Simulation summary

Crystal & Space group & Case & Theory & Remark & Result \\
\hline
Ag2CdZn3Ga2S8 & P1 & at 8 GPa & PET-OMAD-S (machine-learned potential) & - & volume 18.9 Å³ per atom \\
gold cadmium antimonide Au6CdSb & No. 25 & - & r2SCAN meta-GGA & - & formation energy -0.03 eV per atom \\
yttrium copper silicide YCuSi & No. 129 & - & AM05+U+SOC & - & calculated band gap 0.00 eV \\
Cs2SnIClBr2 & No. 6 & - & GGA-PBEsol & - & lowest optical phonon at the zone centre (negative if imaginary) -105.0 cm⁻¹ \\
ordered W0.75Mo0.25O3 & No. 107 & +2.4% strain applied along the [100] axis & PBE0 & - & calculated smallest direct gap 2.089 eV; median energy of the optical transitions 6.351 eV \\
Y-U-Bi compound YUBi2 & No. 123 & - & PET-OMat-S (machine-learned potential) & - & lowest optical phonon at the zone centre (negative if imaginary) 40.95 cm⁻¹ \\
SbSe2 & No. 164 & - & mBEEF & doubtful: it includes the strain energy of another functional's geometry & energy relative to the C2/m structure 69.37 meV/atom \\
Mg-Mn-Sn compound MgMnSn & No. 129 & AFM, alternating (001) planes & GGA-PBEsol & - & density of states within about 0.4 eV of the Fermi level 0.611 states/eV per atom; largest spin moment on one atom 2.342 μB; energy relative to the ferromagnetic start -12.87 meV per Mn atom \\